According to r²SCAN, Pt2NiAl (P4/mmm, #123) has a volume of 14 Å3/atom.

At the r²SCAN level, Ti4Nb3Al9 (P4/mmm, #123) shows a net magnetic moment μ of 0.0 Bohr magnetons per atom.

At the r²SCAN level, SrLaH5 (P4/mmm, #123) shows a net magnetic moment μ of 0.0 Bohr magnetons per atom.

At the r²SCAN level, CsNaPd4As4 (Amm2) shows a net magnetic moment μ of 0.0 Bohr magnetons per atom.

At the DD-RSH-CAM with spin-orbit coupling level, CdBr (I4/mmm, #139) shows a calculated energy by which the lowest direct gap exceeds the band gap with the DD-RSH-CAM functional of 0.09 eV.

According to PBEsol, Si: silicon with 1 B added and 4 Si removed, in charge state −2, structure 209cd7 has a total energy change from the initial state of -1.38 eV.

At the PBEsol level, KBaSc(BO3)2 (R3m) shows a ΔE_f of -2.9 eV/atom.

According to r²SCAN, NpPd3 (Pm-3m, #221) has a net magnetic moment μ of 0.0 Bohr magnetons per atom.

According to r²SCAN, YBi3(AsO4)4 (P-4, #81) has an energy of the self-trapped hole level above the valence band maximum of 0.93 eV and a self-trapping energy of the hole polaron of 0.18 eV.

At the r²SCAN level, V4CuGe2As (I4/mcm) shows a calculated band gap E_g of 0.0 eV.

At the r²SCAN level, Zr2AsTe2 (R-3m, #166) shows a volume of 27 Å3/atom.

At the r2SCAN+rVV10 level, WPt (Pmma, #51) (no spin) shows a calculated density of 20.81 g/cm³, a cohesive energy (E_coh) of 7.51 eV/atom and a N(E_F) of 0.59 per eV per atom.

According to DD-r2SCANH with spin-orbit coupling, RbAlP2O6Cl2 (P-3m1, #164) has a calculated band gap E_g of 8.9 eV.

At the PBEsol level, PrAlH6 (R-3m, #166) shows a Hubbard-I promotion energy of an f electron into empty conduction states of 4.6 eV.

At the r2SCAN+U, scaled to measurement level, Na2ZnSi2O6 (Fdd2, #43) (ion: Mn2+) shows a r2SCAN+U-derived photon energy of Mn(II) emission of 2.20 eV.

At the a learned potential, on slabs that it relaxed and DFT didn't level, Y2Os2I (P-6m2, #187) (face: (0 0 1)) shows a weighted surface energy ⟨γ⟩ from the Wulff construction (slabs optimised with an ML potential, not with DFT) of 0.73 J m-2, a percentage area of the dominant form in the equilibrium habit, from slabs optimised with a machine-learned interatomic potential and not DFT of 62 %, an equilibrium morphology flatness from MLFF-optimised slabs without DFT re-optimisation of 3.94, an equilibrium morphology elongation (slabs optimised with an ML potential, not with DFT) of 1, an equilibrium morphology sphericity (slabs optimised by ML potential, not by DFT) of 0.71 and a {001} contribution to the surface area of the equilibrium crystal shape (ECS), from slabs optimized with an ML potential rather than DFT of 62 %.